DFT results

At the DFT-r2SCAN level, Cd_Bi in Bi2Hf6V (P31m) (1/6 substitution) shows an energy of substitution of 0.8 eV.